DFT results

r2SCAN meta-GGA gives the 13 O atoms (those within 4 Å of the defect) at an O vacancy (charge 0; the missing O was bonded to 1 In, 2 Ga and 1 Zn; nearest metals Ga at 1.5 Å, Ga at 1.7 Å, Zn at 2.2 Å, In at 2.4 Å and Ga at 3.5 Å) in amorphous InGaZnO4 (remark: not checked against measurements; a learned potential made the glass) a mean O 1s ΔBE (initial state, same atoms, defective minus defect-free) of 0.07 eV.